Simulation summary

With DFT-LDA, we obtain for monoclinic ordered PdSe0.5S1.5 (P21) a density of states within about 0.4 eV of the Fermi level of 0.179 states/eV per atom. Calculations on monoclinic Ir2NiPt2 (C2/m) with SevenNet-l3i5 (machine-learned potential) yield a bulk modulus of 238 GPa. Calculations on tetragonal Al2CoHf2Ir2Ni (P-4m2) with optB88-vdW (remark: doubtful: it includes the strain energy of another functional's geometry) yield an energy of formation of -0.83 eV per atom. Calculations on the monoclinic O7Y2Zr2(010) surface (C2/m) (slab thickness = 9.4 Å) with PET-OMAD-S+D3(BJ) (machine-learned potential) yield a surface energy of 1.51 J/m². With N12, we obtain for the (001) surface of Ni8Sn2Sb (Immm) (5.5 Å film) a density of states within about 0.2 eV of the Fermi level of 0.772 states/eV per atom. Calculations on a substitutional Ag impurity at the Mg site (Ag_Mg) in rhombohedral In3Mg2MnS8 (R-3m) (1/4 substitution) with HSE12s yield a density of states within about 0.4 eV of the Fermi level of 0.129 states/eV per atom, a spin polarisation near the Fermi level of 80.81 %, a net spin moment of the cell of 7 μB and a largest spin moment on one atom of 4.376 μB. With DFT (PBEsol), we obtain for a substitutional Fe impurity at the Pt site (Fe_Pt) (site 2 of 5) in tetragonal CrPd3Pt12 (P4/mmm) (Fe doping level: 4.17%) (remark: doubtful) a density of states within about 0.4 eV of the Fermi level of 1.323 states/eV per atom. With PBEsol+DMFT, we obtain for a substitutional K impurity at the Sr site (K_Sr) in K2NiF4-type O4Sr2V (1/10 substitution) a largest lasting moment of a d shell in the paramagnet of 0.653 μB and a largest instantaneous moment of a d shell of 1.572 μB. With DFT-LDA, we obtain for MgSO4 (I41/amd) (remark: doubtful: it includes the strain energy of another functional's geometry) an energy of formation of -2.28 eV per atom. In the lab, MgSO4 (orthorhombic) shows a formation enthalpy of -1284.9 kJ/mol (298 K). Calculations on a neutral Ru-on-Hf antisite (Ru_Hf) in cubic HfInRhRu (F-43m) (calculated in a cell of 32 atoms) with DFT-LDA (remark: doubtful: the average over energy may be far from the value at the Fermi level itself, and can even change the other way) yield a density of states within about 0.4 eV of the Fermi level of 0.437 states/eV per atom. With HSE12s, we obtain for LaScZn2 (P4/mmm) a density of states within about 0.4 eV of the Fermi level of 0.753 states/eV per atom. With DFT (PBEsol), we obtain for the hexagonal CN2Nb2W(11-20) surface (P-6m2) (slab thickness = 5.9 Å) a surface energy of 3.04 J/m². With DFT (PBEsol), we obtain for a substitutional W impurity at the Ir site (W_Ir) in L12 Ir3Ti (W doping level: 4.17%) a density of states within about 0.4 eV of the Fermi level of 0.719 states/eV per atom. With AM05, we obtain for the (100) surface of NaAg2Cl3 (I4/mmm) (9.7 Å film) an ionization potential of 5.05 eV. With DFT (PBEsol), we obtain for a substitutional Pt impurity at the Nb site (Pt_Nb) in A15 AuNb3 (1/24 substitution) a density of states within about 0.4 eV of the Fermi level of 1.055 states/eV per atom. Calculations on a neutral Ga vacancy (site 1 of 6) in Ga6N4PAs (P3m1) (36-atom cell) with r2SCAN meta-GGA (remark: doubtful: the moment doesn't fit the electron count, so bands are partly filled on this k-mesh) yield a net spin moment of the cell of 1.753 μB and a largest spin moment on one atom of 0.380 μB.